Simulation summary

crystal; space group; theory; remark; enthalpy of mixing ΔH_mix from the Cmcm end members SrPtAs2 and SrPtSb2 [meV atom⁻¹]
ordered SrPtSb0.5As1.5; Amm2; BEEF-vdW; doubtful: it includes the strain energy of another functional's geometry; 15.52
SrPtSbAs; Amm2; BEEF-vdW; doubtful: it includes the strain energy of another functional's geometry; 16.12